formula, functional, remark, activation barrier from the separately adsorbed reactants [eV]
reaction CH3CCHCCH* + O* → CH2CCHCCH* + OH* on the Mo(321) surface, rev-vdW-DF2, this method missed its lab check, 1.60
the reaction Al(CH3)2* + RuCl2(CO)3* → Al(CH3)2Cl* + RuCl(CO)3* on Ru(0001), rev-vdW-DF2, "this method missed its lab check; only an estimate, as no saddle converged", 0.17
reaction N2H4* + F* → NH2NH* + HF* on the Rh(111) surface, r2SCAN+rVV10//rev-vdW-DF2, the same calculation in rev-vdW-DF2 missed its lab check; a lower minimum lies just before the saddle; the slab's lower magnetic state isn't used, 0.19